At the r2SCAN+rVV10 level, a surface Ru atom (bonded to 6 Al and 4 Ru, and to Cl of the adsorbate; 0.1 Å above the adsorbate-free surface's top heavy atom; one of 2 alike) beside intact adsorbed SiCl4 on bare RuAl(110) (coverage 1.00 per nm²) (remark: at best metastable, as a reacted form is lower) shows a length of the shortest ruthenium–aluminum bond of 2.57 Å, a length of the longest ruthenium–aluminum bond of 2.62 Å, a shortest Ru-Ru bond distance of 2.97 Å, a d<sub>max</sub>(Ru–Ru) of 3.04 Å and a d(Ru–Cl_ads) of 2.61 Å.